Simulation summary

* HF-treated amorphous HfO₂ with 1.7 HF/nm² adsorbed on a surface that started with 6.7 OH/nm², 1.20 nm^2 surface supercell: HSE06//r²SCAN+rVV10 (remark: a rebuilt layer, which a real surface needn't reach; one patch of a glass that a learned potential made) ΔE_vac vs. the unmodified surface (referenced to the potential deep in the slab) 0.34 eV
* rearranged form of fluorinated β-Ga2O3(010), with terminal F and bridging F, after replacing 2.2 O per nm² by 2 F each, 1.37 nm^2 surface supercell: HSE06//r²SCAN+rVV10 (remark: a rebuilt layer, which a real surface needn't reach) ΔE_vac vs. the unmodified surface (referenced to the potential deep in the slab) 0.25 eV
* clean p(2×2)-reconstructed Si(100) surface with asymmetric (buckled) dimers after uptake of 1.7 HF/nm², 1.18 nm^2 surface supercell: r²SCAN+rVV10 (remark: this method missed its lab check on level shifts) ΔE_vac vs. the unmodified surface (referenced to the potential deep in the slab) 0.19 eV
* originally bare (101̄0) face of wurtzite-type ZnO after uptake of 8.9 HCl molecules per square nanometer, 1.34 nm^2 surface supercell: HSE06//r²SCAN+rVV10 (remark: a rebuilt layer, which a real surface needn't reach) ΔE_vac vs. the unmodified surface (referenced to the potential deep in the slab) 1.55 eV